formula; symmetry; method; mean atomic volume [Å³ per atom]
tetragonal ordered W0.1Mo0.9; P4/mmm, no. 123; EAM (force field); 15.7